First-principles data

r²SCAN run on interstitial O near the interface of SiO2 on the polar faces of GaN, defect 0.1 Å deep in GaN from interface 1, gallium face (0001) in contact with SiO2, attached to 2 Si when its charge is 0 and 2 Ga when it is -2 (remark: one site in one model; the defect moves or rebonds away from this site; the same calculation in HSE06 missed its lab check) finished: defect transition level (0/-1) above E_V of GaN = 1.28 eV
TASK run on Al vacancy near the pseudomorphic Al0.5Ga0.5N/GaN(0001) interface, in Al0.5Ga0.5N, 4.1 Å from interface 1 (GaN (0001), Ga face, against Al0.5Ga0.5N), 4 N first neighbours (remark: one site in one model; a metastable level in HSE06; the defect moves or rebonds away from this site; not converged with the cell's size; the same calculation in HSE06 missed its lab check) finished: defect transition level (+3/+2) above E_V of GaN = 0.58 eV
r²SCAN run on N dangling-bond site backed by two Si with F added, close to the Si3N4/polar-GaN interfaces, interface 2, GaN (000-1) (N face)/amorphous Si3N4, d = 1.8 Å into the Si3N4 (remark: one site in one model; a lower structure may be missing; the passivant doesn't stay bonded at the defect; the defect moves or rebonds away from this site; the same calculation in HSE06 missed its lab check) finished: defect transition level (-1/-2) above E_V of GaN = 1.30 eV
HISS run on S on N's site with added H near the interface of Al2O3 on GaN(0001), at a depth of 4.1 Å in GaN, measured from interface 1 between its Ga face (0001) and Al2O3 (remark: one site in one model; one charge is only metastable; its depth differs with its charge; the same calculation in HSE06 missed its lab check) finished: defect transition level (+2/+1) above E_V of GaN = 4.60 eV